DFT results

DFT-PBE run on Pt2Al3 (P-3m1), Si substituting for Al (6-fold site), 1 in 18 finished: substitution energy = 0.9 eV
r2SCAN+rVV10 run on Se (P3121), S substituting for Se, 1 in 27 (remark: doubtful: it includes the strain energy of another functional's geometry) finished: substitution energy = 0.0 eV
PBE+D3(BJ) run on LaMg4Si3 (P4/mmm), Si-site Bi (8-fold site), sublattice concentration 1/12 (remark: doubtful: it includes the strain energy of another functional's geometry) finished: substitution energy = 0.5 eV
DFT-PBEsol run on Ba2HF3 (R3m), Se substituting for F (site 3 of 3), 1 in 12 finished: substitution energy = 6.4 eV
MACE-MPA-0 (machine-learned potential) run on ordered In0.6Ga0.4As0.4Sb0.6 (Cm), As-site Si (next to 3 Ga and 1 In), sublattice concentration 1/6 finished: substitution energy = 0.8 eV
DFT-PBE run on Zr3Ti2Si3 (P6_3/mcm), Zr-site W, sublattice concentration 1/12 finished: substitution energy = 1.5 eV
PET-OMAD-S (machine-learned potential) run on θ-CuGa2, Ga-site Pb, sublattice concentration 1/16 finished: substitution energy = 1.0 eV
DFT-PBEsol run on Ru5Ir (R32), Ir-site Cu, sublattice concentration 1/4 finished: substitution energy = 1.3 eV
DFT (LDA) run on MoSnS4 (P-6m2), Sn-site Ta, sublattice concentration 1/4 finished: substitution energy = -2.9 eV
DFT-PBE run on Mo3B2 (P4/mbm), B-site P, sublattice concentration 1/12 finished: substitution energy = 0.8 eV
DFT-PBEsol run on Mg2LaTaO6 (R-3), La-site Y, sublattice concentration 1/4 finished: substitution energy = -0.5 eV
DFT-PBE run on Cu, Al on a lattice site, sublattice concentration 1/27 (remark: doubtful) finished: substitution energy = -0.6 eV